Formula	Case	Theory	Remark	Effective Hubbard correlation energy U of the defect [eV]
O_i in low-density a-InGaZnO4 (ρ = 5.24 g/cm³)	at a site where it rests at charge 0 as a peroxide ion, with O bonded to Ga at 1.93 Å, In at 2.14 Å, and O bonded to In at 2.24 Å, Zn at 2.31 Å, In at 2.31 Å	HSE06	a learned potential made the glass; not checked against measurements, and a related check on crystals missed; a single hole may be bound too weakly; one site in one model	-0.54